Computed values

the gas-phase ion-pair formation e⁻ + HfI(NMe2)2 → HfI(NMe2)⁺ + NMe2⁻ + e⁻; r2SCAN-D4//ωB97X-D3(BJ) (remark: not checked against measurements); thermochemical threshold E_th(0 K): 9.90 eV